Formula; Symmetry; Functional; Remark; Energy of formation [eV/atom]
HfVS2Se2; No. 164; r2SCAN+rVV10; -; -1.34
Rb2AgYF6; No. 225; r²SCAN; -; -3.20
Mn6N; No. 162; OFR2; doubtful: it includes the strain energy of another functional's geometry; -0.10
CsIBr6; No. 2; WC; doubtful: it includes the strain energy of another functional's geometry; -0.71
Ti8Rh; No. 139; HSE; -; -0.11
Ti2SnZrS8; No. 156; r2SCAN+rVV10; -; -1.37
CdPI; No. 63; r2SCAN+D3(BJ); -; -0.43
V3As2; No. 83; BEEF-vdW; -; -0.43